First-principles data

With RPBE//rev-vdW-DF2, we obtain for O loss from adsorbed HCOOH to give CHOH* and O* on Ir(211) after preadsorption of 1.6 C5H5 per nm² (supercell area of 1.82 nm²) (remark: the clean surface's cell may differ in width) an energy of the transition state less that on the clean surface, both relative to the gas of -0.06 eV.

Calculations on CO loss from Ru(CH2CHCHCH2)(CO)3* to give Ru(CH2CHCHCH2)(CO)2* and CO* on Ru(0001) with a pre-existing adlayer of 7.5 CO per nm² (supercell area of 1.59 nm²) with rev-vdW-DF2 (remark: this method missed its lab check on clean surfaces' barriers; the saddle has no imaginary mode on a rigid slab; it binds differently on the clean surface) yield an energy of the transition state less that on the clean surface, both relative to the gas of 0.41 eV.

With RPBE//rev-vdW-DF2, we obtain for the formation of COOH* and H* from HCOOH* on the Mo(110) slab with EtCp preadsorbed at a surface density of 2.3 nm⁻² (supercell area of 1.75 nm²) (remark: the barrier may be far too high, as the path may not begin at the reactant's lowest pose; the clean surface's cell may differ in width) an energy of the transition state less that on the clean surface, both relative to the gas of 0.64 eV.

Calculations on the reaction O2* → 2 O* on Rh(211) precovered with 1.7 acac per nm² (1.78 nm² cell, acac: acetylacetonate) with optB88-vdW//rev-vdW-DF2 (remark: the same calculation in rev-vdW-DF2 missed its lab check on clean surfaces' barriers; the clean surface's value is doubtful; the clean surface's cell may differ in width) yield an energy of the transition state less that on the clean surface, both relative to the gas of -0.11 eV.